Relaxed structures from a DFT study of TiI4 adsorbed on Al-terminated γ-TiAl(110) precovered with 6.6 C2H5 per nm²

They can include metastable forms and reference structures, such as a clean host or a free molecule. Learned potentials proposed many of the starting structures, and made any amorphous part.

A slab (Al48C18H45I4Ti37, net moment 0.2 μB), relaxed in rev-vdW-DF2 with the first 48 atoms held:
152
Lattice="12.1905 0 0 -4.0635 11.2331 0 0 0 30" pbc="T T F"
Al 0 1.404 6
Al 4.064 1.404 6
Al 8.127 1.404 6
Al 0 4.212 6
Al 4.064 4.212 6
Al 8.127 4.212 6
Al 0 7.021 6
Al 4.064 7.021 6
Al 8.127 7.021 6
Al 0 9.829 6
Al 4.064 9.829 6
Al 8.127 9.829 6
Ti 2.032 0 7.404
Ti 6.095 0 7.404
Ti 10.159 0 7.404
Ti 2.032 2.808 7.404
Ti 6.095 2.808 7.404
Ti 10.159 2.808 7.404
Ti -2.032 5.617 7.404
Ti 2.032 5.617 7.404
Ti 6.095 5.617 7.404
Ti -2.032 8.425 7.404
Ti 2.032 8.425 7.404
Ti 6.095 8.425 7.404
Al 0 1.404 8.808
Al 4.064 1.404 8.808
Al 8.127 1.404 8.808
Al 0 4.212 8.808
Al 4.064 4.212 8.808
Al 8.127 4.212 8.808
Al 0 7.021 8.808
Al 4.064 7.021 8.808
Al 8.127 7.021 8.808
Al 0 9.829 8.808
Al 4.064 9.829 8.808
Al 8.127 9.829 8.808
Ti 2.032 0 10.212
Ti 6.095 0 10.212
Ti 10.159 0 10.212
Ti 2.032 2.808 10.212
Ti 6.095 2.808 10.212
Ti 10.159 2.808 10.212
Ti -2.032 5.617 10.212
Ti 2.032 5.617 10.212
Ti 6.095 5.617 10.212
Ti -2.032 8.425 10.212
Ti 2.032 8.425 10.212
Ti 6.095 8.425 10.212
Al 0.014 1.439 11.64
Al 8.13 1.375 11.581
Al 0.013 4.236 11.618
Al 4.058 4.202 11.626
Al 8.135 4.22 11.621
Al -0.015 7.016 11.607
Al 8.146 7.037 11.638
Al -0.006 9.818 11.6
Al 8.141 9.817 11.586
Al 4.046 1.391 11.666
Al 4.045 7.021 11.674
Al 4.037 9.826 11.662
Ti 10.183 0.029 12.898
Ti 1.994 0.01 13.043
Ti 6.149 2.704 12.97
Ti 10.121 2.834 12.986
Ti 6.159 5.618 12.958
Ti 6.082 8.445 12.995
Ti 1.995 2.834 13.131
Ti 2.034 5.596 13.141
Ti -2.05 5.665 13.096
Ti -2.035 8.405 13.115
Ti 1.991 8.417 13.075
Ti 2.002 11.183 13.092
Al 8.037 9.83 14.247
Al 8.237 1.354 14.258
Al -0.169 4.193 14.293
Al 4.451 4.186 14.268
Al 0.054 7.022 14.284
Al -0.101 9.846 14.277
Al -0.003 1.351 14.595
Al 4.058 1.414 14.618
Al 7.936 4.173 14.624
Al 4.281 7.021 14.627
H 2.599 8.927 14.92
H 9.635 6.099 15.047
Al 7.15 7.145 15.025
C 1.854 9.793 15.023
H 2.498 10.738 15.022
H 2.28 3.248 15.141
H 2.366 5.096 15.116
C -1.864 7.006 15.1
H -2.526 7.935 15.062
Al 5.207 9.909 15.06
C 1.662 4.206 15.213
H 11 0.378 16.511
C 1.332 9.648 16.483
C 11.764 1.175 16.569
C 3.915 1.471 16.647
C 8 3.902 16.631
H 4.058 4.506 16.649
C 3.829 6.705 16.602
C -1.332 6.977 16.559
H 0.246 9.839 16.605
H 7.593 2.881 16.714
C 1.235 4.268 16.708
H 2.728 6.766 16.669
H 10.183 3.746 16.755
H -0.825 6.029 16.778
H -0.63 7.799 16.769
H 1.509 8.626 16.845
H 11.202 2.051 16.929
H 3.115 2.196 16.871
H 0.331 3.681 16.925
H 3.496 0.505 16.973
H 1.047 5.309 17.005
C 7.482 7.376 16.991
H 3.727 9.49 17.046
C 4.691 10.017 17.003
H 8.176 0.91 17.084
H 7.237 4.545 17.099
H -3.121 8.905 17.057
H 7.438 9.567 17.073
H 6.022 1.197 17.186
C 4.317 5.41 17.244
H 4.204 7.548 17.2
H 1.823 10.355 17.166
H -2.761 11.21 17.189
H 5.468 2.86 17.298
H 5.411 5.39 17.347
H -2.147 7.071 17.288
H 2.027 3.886 17.369
C 9.319 3.994 17.395
H 8.076 6.547 17.404
H 6.476 7.249 17.431
C 8.05 8.726 17.433
C 5.158 1.819 17.46
C 0.651 0.776 17.575
H 5.382 9.361 17.558
C 8.624 0.13 17.725
H 1.304 1.622 17.83
H 9.492 5.004 17.79
H 9.599 0.52 18.048
H 3.885 5.242 18.247
H 9.347 3.312 18.261
H 0.212 0.414 18.522
H 4.995 1.692 18.545
H 8.098 8.822 18.532
H 7.988 0.051 18.623
I 1.449 7.396 19.729
I -0.026 3.518 20.329
I 9.569 6.785 20.623
Ti -0.228 5.966 21.076
I 0.299 6.16 23.567

A slab (Al48C18H45I4Ti37, net moment 0.2 μB), relaxed in rev-vdW-DF2 with the first 48 atoms held:
152
Lattice="12.1905 0 0 -4.0635 11.2331 0 0 0 30" pbc="T T F"
Al 0 1.404 6
Al 4.064 1.404 6
Al 8.127 1.404 6
Al 0 4.212 6
Al 4.064 4.212 6
Al 8.127 4.212 6
Al 0 7.021 6
Al 4.064 7.021 6
Al 8.127 7.021 6
Al 0 9.829 6
Al 4.064 9.829 6
Al 8.127 9.829 6
Ti 2.032 0 7.404
Ti 6.095 0 7.404
Ti 10.159 0 7.404
Ti 2.032 2.808 7.404
Ti 6.095 2.808 7.404
Ti 10.159 2.808 7.404
Ti -2.032 5.617 7.404
Ti 2.032 5.617 7.404
Ti 6.095 5.617 7.404
Ti -2.032 8.425 7.404
Ti 2.032 8.425 7.404
Ti 6.095 8.425 7.404
Al 0 1.404 8.808
Al 4.064 1.404 8.808
Al 8.127 1.404 8.808
Al 0 4.212 8.808
Al 4.064 4.212 8.808
Al 8.127 4.212 8.808
Al 0 7.021 8.808
Al 4.064 7.021 8.808
Al 8.127 7.021 8.808
Al 0 9.829 8.808
Al 4.064 9.829 8.808
Al 8.127 9.829 8.808
Ti 2.032 0 10.212
Ti 6.095 0 10.212
Ti 10.159 0 10.212
Ti 2.032 2.808 10.212
Ti 6.095 2.808 10.212
Ti 10.159 2.808 10.212
Ti -2.032 5.617 10.212
Ti 2.032 5.617 10.212
Ti 6.095 5.617 10.212
Ti -2.032 8.425 10.212
Ti 2.032 8.425 10.212
Ti 6.095 8.425 10.212
Al 0.01 1.412 11.616
Al 4.048 1.384 11.633
Al 8.124 1.404 11.605
Al 0.018 4.239 11.633
Al 4.062 4.207 11.581
Al -0.001 7.034 11.592
Al 4.055 7.049 11.635
Al 0.001 9.814 11.596
Al 8.134 9.788 11.584
Al 8.127 4.216 11.689
Al 8.138 6.998 11.68
Al 4.039 9.856 11.665
Ti 10.191 0.025 12.898
Ti 6.035 2.747 13.019
Ti 2.024 2.815 12.957
Ti 10.218 2.851 13.043
Ti 6.045 5.592 12.974
Ti 2.067 5.659 12.982
Ti 6.056 8.435 13.023
Ti -2.056 11.176 13.004
Ti -1.944 5.599 13.117
Ti -2.012 8.368 13.096
Ti 2.018 8.486 13.09
Ti 1.962 11.231 13.107
Al 8.244 1.366 14.249
Al 8.063 9.804 14.241
Al 4.045 4.202 14.253
Al 0.124 7.015 14.277
Al -0.114 9.848 14.291
Al 8.092 4.122 14.523
Al 0.242 1.34 14.597
Al 0.074 4.213 14.64
Al 3.864 1.441 14.674
Al 4.152 6.975 14.658
C -1.832 7.003 15.043
H -2.609 7.841 14.957
H 2.596 9 14.954
C 1.831 9.849 15.047
H 2.447 10.813 15.048
H 9.761 6.027 15.054
Al 6.987 7.273 15.132
Al 5.168 9.914 15.064
H 10.938 0.363 16.343
C 11.678 1.176 16.464
H 7.008 3.121 16.509
H 1.519 3.473 16.495
C 7.656 4.013 16.492
C 0.807 4.317 16.546
H 1.458 5.209 16.49
C -1.287 7.176 16.489
C 1.292 9.699 16.501
H 11.068 2.077 16.64
H -0.274 6.757 16.641
H 0.223 9.966 16.622
C 3.703 1.459 16.69
H 3.681 4.535 16.698
C 3.792 6.737 16.657
H 6.996 4.848 16.765
H 2.713 6.959 16.759
H -1.241 8.241 16.753
H 1.395 8.659 16.841
H 2.889 2.183 16.869
H 3.272 0.486 16.985
H 7.898 0.872 16.998
H -3.241 9 16.958
C 4.625 10.048 16.994
C 7.504 7.343 17.064
H 3.704 9.453 17.071
H -1.928 6.673 17.227
H 4.312 7.517 17.232
H 1.824 10.353 17.206
H 9.421 2.991 17.25
C 4.097 5.38 17.283
H 8.206 6.532 17.306
H 5.783 1.212 17.352
H 5.179 5.204 17.366
H 1.05 0.016 17.462
H 5.182 2.865 17.454
C 8.794 3.862 17.489
H 9.464 4.734 17.497
C 8.067 8.685 17.54
H 7.335 9.5 17.452
C 8.472 0.183 17.646
C 4.891 1.814 17.579
H 6.584 7.101 17.628
H 5.363 9.471 17.578
C 0.392 0.875 17.656
H 9.422 0.686 17.867
H 1.041 1.724 17.909
C 0.097 4.293 17.9
H -0.585 3.441 18.014
H -0.493 5.199 18.088
H 3.668 5.276 18.296
H 8.426 3.727 18.523
H 7.913 0.101 18.594
H -0.196 0.636 18.561
H 4.665 1.665 18.65
H 8.383 8.65 18.597
H 0.834 4.228 18.721
I 1.794 7.408 19.877
I -1.088 10.395 19.933
I -2.237 6.438 20.578
Ti -0.388 8.17 20.997
I -0.021 8.476 23.504

A slab (Al48C18H45I4Ti37, net moment 0.3 μB), relaxed in rev-vdW-DF2 with the first 48 atoms held:
152
Lattice="12.1905 0 0 -4.0635 11.2331 0 0 0 30" pbc="T T F"
Al 0 1.404 6
Al 4.064 1.404 6
Al 8.127 1.404 6
Al 0 4.212 6
Al 4.064 4.212 6
Al 8.127 4.212 6
Al 0 7.021 6
Al 4.064 7.021 6
Al 8.127 7.021 6
Al 0 9.829 6
Al 4.064 9.829 6
Al 8.127 9.829 6
Ti 2.032 0 7.404
Ti 6.095 0 7.404
Ti 10.159 0 7.404
Ti 2.032 2.808 7.404
Ti 6.095 2.808 7.404
Ti 10.159 2.808 7.404
Ti -2.032 5.617 7.404
Ti 2.032 5.617 7.404
Ti 6.095 5.617 7.404
Ti -2.032 8.425 7.404
Ti 2.032 8.425 7.404
Ti 6.095 8.425 7.404
Al 0 1.404 8.808
Al 4.064 1.404 8.808
Al 8.127 1.404 8.808
Al 0 4.212 8.808
Al 4.064 4.212 8.808
Al 8.127 4.212 8.808
Al 0 7.021 8.808
Al 4.064 7.021 8.808
Al 8.127 7.021 8.808
Al 0 9.829 8.808
Al 4.064 9.829 8.808
Al 8.127 9.829 8.808
Ti 2.032 0 10.212
Ti 6.095 0 10.212
Ti 10.159 0 10.212
Ti 2.032 2.808 10.212
Ti 6.095 2.808 10.212
Ti 10.159 2.808 10.212
Ti -2.032 5.617 10.212
Ti 2.032 5.617 10.212
Ti 6.095 5.617 10.212
Ti -2.032 8.425 10.212
Ti 2.032 8.425 10.212
Ti 6.095 8.425 10.212
Al 0.007 1.436 11.582
Al 8.12 1.364 11.58
Al 0.004 4.226 11.622
Al 4.063 4.217 11.62
Al 8.131 4.224 11.612
Al -0.011 7.011 11.586
Al 8.15 7.037 11.63
Al -0.001 9.824 11.586
Al 8.148 9.824 11.641
Al 4.052 1.405 11.656
Al 4.051 7.018 11.701
Al 4.049 9.81 11.686
Ti 10.181 0.018 12.947
Ti 2.027 0.047 12.995
Ti 6.139 2.719 12.975
Ti 10.093 2.815 12.977
Ti 6.196 5.636 12.992
Ti -2.013 8.404 13.044
Ti 2.01 2.849 13.137
Ti -2.046 5.673 13.07
Ti 1.967 8.41 13.075
Ti 6.135 8.414 13.066
Ti 1.98 11.187 13.096
Ti 1.986 5.592 13.158
Al 8.189 1.343 14.238
Al -0.096 1.409 14.231
Al 4.394 4.206 14.234
Al -0.236 4.172 14.321
Al 0.02 7.032 14.273
Al -0.126 9.851 14.266
Al 4.093 1.429 14.641
Al 7.944 4.157 14.63
Al 4.222 6.999 14.619
Al 7.99 9.892 14.613
H 2.562 8.903 14.922
H 9.61 6.142 15.034
C -1.921 7.069 15.024
H -2.632 7.955 14.968
C 1.831 9.783 15.015
Al 5.093 9.849 15.031
H 2.485 10.72 15.014
H 2.232 3.266 15.204
Al 7.075 7.117 15.194
C 1.55 4.165 15.296
H 2.188 5.091 15.277
H -2.405 10.645 16.216
C -1.28 7.169 16.44
H -0.182 6.981 16.483
C 1.296 9.657 16.473
C -3.412 10.269 16.464
C 8.085 3.861 16.628
H 3.787 4.45 16.645
C 3.732 6.653 16.591
H 0.201 9.793 16.579
C 3.724 1.443 16.653
H 10.009 2.828 16.69
H 2.632 6.744 16.666
H 2.842 2.094 16.785
H 7.453 2.972 16.8
C 1.005 4.073 16.75
H 3.357 0.443 16.942
H 7.621 0.786 16.854
H 11.84 0.956 16.855
H 0.426 3.149 16.905
H -1.42 8.175 16.857
H 1.517 8.659 16.879
H 0.351 4.92 17.003
H -3.259 9.316 16.994
C 4.579 10.083 16.953
H 10.108 4.53 17.125
H 7.567 4.684 17.145
H -1.717 6.439 17.132
H 1.742 10.409 17.137
C 9.475 3.635 17.218
H 5.271 5.205 17.202
C 4.178 5.325 17.2
C 7.123 7.365 17.198
H 4.134 7.476 17.2
H 3.704 9.451 17.16
H 5.28 2.843 17.317
H 6.907 8.446 17.253
C 12.139 0.029 17.387
H 9.302 0.886 17.396
C 8.394 0.27 17.453
H 1.826 4.075 17.485
H 6.166 6.885 17.46
H 5.393 9.619 17.537
H 5.661 1.154 17.635
C 4.837 1.88 17.607
H 7.154 10.847 17.82
H 0.594 0.342 18.227
H 3.835 5.201 18.244
H 9.442 3.371 18.291
H 8.517 6.01 18.26
C 8.136 7.039 18.301
H 9.003 7.713 18.282
H 8.044 0.292 18.5
H 4.471 1.985 18.644
H 7.672 7.165 19.294
I -0.967 9.886 19.686
I -0.377 5.746 20.098
I 2.919 8.348 20.143
Ti 0.459 8.071 20.839
I 0.239 8.297 23.373

A slab (Al48C18H45I4Ti37, net moment 0.2 μB), relaxed in rev-vdW-DF2 with the first 48 atoms held:
152
Lattice="12.1905 0 0 -4.0635 11.2331 0 0 0 30" pbc="T T F"
Al 0 1.404 6
Al 4.064 1.404 6
Al 8.127 1.404 6
Al 0 4.212 6
Al 4.064 4.212 6
Al 8.127 4.212 6
Al 0 7.021 6
Al 4.064 7.021 6
Al 8.127 7.021 6
Al 0 9.829 6
Al 4.064 9.829 6
Al 8.127 9.829 6
Ti 2.032 0 7.404
Ti 6.095 0 7.404
Ti 10.159 0 7.404
Ti 2.032 2.808 7.404
Ti 6.095 2.808 7.404
Ti 10.159 2.808 7.404
Ti -2.032 5.617 7.404
Ti 2.032 5.617 7.404
Ti 6.095 5.617 7.404
Ti -2.032 8.425 7.404
Ti 2.032 8.425 7.404
Ti 6.095 8.425 7.404
Al 0 1.404 8.808
Al 4.064 1.404 8.808
Al 8.127 1.404 8.808
Al 0 4.212 8.808
Al 4.064 4.212 8.808
Al 8.127 4.212 8.808
Al 0 7.021 8.808
Al 4.064 7.021 8.808
Al 8.127 7.021 8.808
Al 0 9.829 8.808
Al 4.064 9.829 8.808
Al 8.127 9.829 8.808
Ti 2.032 0 10.212
Ti 6.095 0 10.212
Ti 10.159 0 10.212
Ti 2.032 2.808 10.212
Ti 6.095 2.808 10.212
Ti 10.159 2.808 10.212
Ti -2.032 5.617 10.212
Ti 2.032 5.617 10.212
Ti 6.095 5.617 10.212
Ti -2.032 8.425 10.212
Ti 2.032 8.425 10.212
Ti 6.095 8.425 10.212
Al 0.012 1.416 11.616
Al 4.047 1.384 11.634
Al 8.126 1.405 11.603
Al 0.017 4.239 11.633
Al 4.061 4.206 11.581
Al -0.003 7.033 11.592
Al 4.056 7.048 11.636
Al 0.001 9.814 11.595
Al 8.135 9.79 11.585
Al 8.129 4.215 11.69
Al 8.14 6.998 11.679
Al 4.041 9.857 11.666
Ti 10.197 0.035 12.899
Ti 6.035 2.748 13.02
Ti 2.02 2.814 12.964
Ti 6.049 5.59 12.973
Ti 2.066 5.654 12.983
Ti 6.06 8.436 13.013
Ti -2.059 11.18 13.006
Ti 10.219 2.856 13.051
Ti -1.946 5.597 13.123
Ti -2.014 8.371 13.094
Ti 2.019 8.484 13.086
Ti 1.964 11.232 13.103
Al 8.243 1.37 14.248
Al 8.059 9.808 14.243
Al 4.048 4.203 14.255
Al 0.124 7.016 14.273
Al -0.109 9.848 14.286
Al 8.075 4.125 14.542
Al 0.265 1.34 14.63
Al 4.158 6.977 14.646
Al 3.89 1.438 14.669
Al 0.068 4.214 14.659
H 2.602 8.996 14.947
C -1.83 7.011 15.044
H -2.61 7.847 14.954
C 1.84 9.848 15.037
Al 5.168 9.913 15.048
H 2.459 10.812 15.032
H 9.765 6.034 15.063
Al 7.002 7.254 15.112
H 10.951 0.396 16.38
C 11.705 1.194 16.503
H 1.523 3.521 16.521
C 7.668 3.99 16.52
H 1.455 5.255 16.479
C -1.285 7.199 16.487
C 1.307 9.713 16.493
H 7.047 3.078 16.552
C 0.807 4.363 16.564
H -0.278 6.769 16.644
C 3.807 6.753 16.647
H 0.247 10.008 16.619
C 3.659 1.459 16.677
H 11.112 2.109 16.672
H 3.653 4.554 16.706
H -1.224 8.267 16.733
H 2.833 2.182 16.799
H 6.987 4.806 16.797
H 2.736 7.002 16.766
H 1.39 8.673 16.837
H 7.773 0.844 16.934
H 3.212 0.49 16.962
H -3.233 8.972 16.995
C 4.621 10.072 16.972
C 7.493 7.33 17.05
H 3.725 9.443 17.075
H -1.934 6.716 17.231
H 4.355 7.525 17.205
H 1.859 10.357 17.192
H 9.479 3.033 17.259
C 4.092 5.394 17.28
H 8.188 6.517 17.305
H 5.171 5.198 17.352
H 7.329 9.492 17.413
H 1.043 0.013 17.533
H 5.655 1.16 17.544
H 5.152 2.848 17.457
C 8.822 3.879 17.506
H 9.459 4.776 17.506
C 8.047 8.671 17.54
C 8.415 0.216 17.581
C 4.786 1.827 17.636
H 6.562 7.09 17.596
H 5.384 9.545 17.571
H 9.343 0.781 17.744
C 0.397 0.885 17.71
C 0.129 4.36 17.935
H 1.058 1.723 17.968
H -0.524 3.491 18.087
H -0.484 5.253 18.114
H 3.673 5.308 18.299
H 8.469 3.729 18.543
H 7.902 0.139 18.555
H -0.211 0.664 18.607
H 8.313 8.642 18.611
H 4.456 1.778 18.689
H 0.889 4.337 18.737
I -0.991 9.899 19.771
I 2.699 7.966 20.061
Ti 1.134 9.649 21.201
I 6.364 0.688 21.38
I 0.501 8.803 23.524

A slab (Al48C18H45I4Ti37, net moment 0.2 μB), relaxed in rev-vdW-DF2 with the first 48 atoms held:
152
Lattice="12.1905 0 0 -4.0635 11.2331 0 0 0 30" pbc="T T F"
Al 0 1.404 6
Al 4.064 1.404 6
Al 8.127 1.404 6
Al 0 4.212 6
Al 4.064 4.212 6
Al 8.127 4.212 6
Al 0 7.021 6
Al 4.064 7.021 6
Al 8.127 7.021 6
Al 0 9.829 6
Al 4.064 9.829 6
Al 8.127 9.829 6
Ti 2.032 0 7.404
Ti 6.095 0 7.404
Ti 10.159 0 7.404
Ti 2.032 2.808 7.404
Ti 6.095 2.808 7.404
Ti 10.159 2.808 7.404
Ti -2.032 5.617 7.404
Ti 2.032 5.617 7.404
Ti 6.095 5.617 7.404
Ti -2.032 8.425 7.404
Ti 2.032 8.425 7.404
Ti 6.095 8.425 7.404
Al 0 1.404 8.808
Al 4.064 1.404 8.808
Al 8.127 1.404 8.808
Al 0 4.212 8.808
Al 4.064 4.212 8.808
Al 8.127 4.212 8.808
Al 0 7.021 8.808
Al 4.064 7.021 8.808
Al 8.127 7.021 8.808
Al 0 9.829 8.808
Al 4.064 9.829 8.808
Al 8.127 9.829 8.808
Ti 2.032 0 10.212
Ti 6.095 0 10.212
Ti 10.159 0 10.212
Ti 2.032 2.808 10.212
Ti 6.095 2.808 10.212
Ti 10.159 2.808 10.212
Ti -2.032 5.617 10.212
Ti 2.032 5.617 10.212
Ti 6.095 5.617 10.212
Ti -2.032 8.425 10.212
Ti 2.032 8.425 10.212
Ti 6.095 8.425 10.212
Al 0.023 1.447 11.647
Al 8.131 1.376 11.572
Al 0.017 4.233 11.635
Al 4.057 4.195 11.628
Al 8.135 4.221 11.614
Al -0.022 7.011 11.603
Al 8.145 7.037 11.635
Al -0.009 9.821 11.604
Al 8.145 9.827 11.585
Al 4.051 1.39 11.677
Al 4.041 7.015 11.671
Al 4.039 9.824 11.658
Ti 10.191 0.043 12.894
Ti 6.162 2.706 12.946
Ti 6.154 5.608 12.949
Ti 10.116 2.841 12.993
Ti 1.983 8.403 13.048
Ti 6.085 8.448 12.972
Ti 2.007 0.03 13.069
Ti 10.121 5.664 13.105
Ti -2.044 8.414 13.112
Ti 2.019 11.171 13.088
Ti 2.012 2.829 13.198
Ti 2.037 5.584 13.164
Al 8.219 1.366 14.246
Al 8.02 9.841 14.245
Al -0.189 4.193 14.317
Al 4.432 4.177 14.266
Al 0.036 7.024 14.267
Al -0.093 9.842 14.279
Al -0.116 1.356 14.631
Al 7.886 4.168 14.641
Al 4.296 7.03 14.602
Al 4.022 1.43 14.697
H 2.656 8.907 14.864
Al 7.18 7.124 14.98
H -2.564 7.94 15.036
C 1.868 9.721 15.031
Al 5.164 9.918 15.007
H 9.653 6.1 15.055
C -1.874 7.03 15.097
H 2.463 10.693 15.074
H 2.322 5.106 15.174
H 2.216 3.286 15.265
C 1.598 4.243 15.303
C 1.386 9.424 16.479
H 5.463 0.718 16.614
C 3.868 6.824 16.589
C -1.367 7.071 16.565
C -0.209 1.207 16.651
C 4.464 1.179 16.671
C 7.911 3.92 16.65
H 3.956 4.634 16.659
H 2.775 6.939 16.686
H 1.409 8.34 16.654
H 0.356 9.759 16.687
H 11.202 0.449 16.841
H 7.367 2.969 16.785
H 9.96 3.194 16.794
C 1.147 4.377 16.792
H -0.589 6.322 16.764
H -0.959 8.06 16.812
H 7.599 9.62 16.805
H 7.462 0.707 16.927
C 7.479 7.431 16.94
H -2.537 11.125 16.877
H 3.781 0.389 17.021
H 0.116 4.044 16.982
C 4.74 10.204 16.953
H -0.598 2.129 17.108
H 7.276 4.687 17.122
H 1.221 5.428 17.105
H -3.041 8.853 17.138
H 9.169 1.123 17.166
H 1.858 1.585 17.228
C 4.303 5.517 17.231
H 4.306 7.659 17.153
H 3.961 9.487 17.25
H 2.011 9.914 17.24
C 1.096 0.801 17.33
C 9.267 3.847 17.347
H 5.397 5.426 17.286
H -2.18 6.872 17.277
H 6.454 7.355 17.349
C 8.073 8.779 17.342
C 8.4 0.375 17.406
H 9.745 4.834 17.411
H 8.032 6.608 17.418
H 5.273 3.037 17.496
H 1.797 3.791 17.457
H 5.64 9.881 17.505
C 4.528 2.269 17.738
H 3.562 2.775 17.887
H 3.91 5.384 18.255
H 0.966 0.604 18.409
H 9.193 3.458 18.378
H 7.937 8.995 18.415
H 8.229 0.428 18.496
H 4.81 1.842 18.717
I -0.551 9.764 19.778
I 9.112 6.498 20.535
I 7.743 10.439 21.182
Ti -2.421 8.862 21.307
I -1.563 8.761 23.709
